rev-vdW-DF2 run on solid Ga(CH5N)H3 (SMILES of CH5N: CN), crystalline molecular solid, C2/c symmetry, primitive-cell Z = 4 (remark: this method missed its lab check on differences between like compounds; probably too high, as the crystal has no thermal expansion or disorder) finished: sublimation entropy at 298 K and 1 bar = 183 J/(mol K)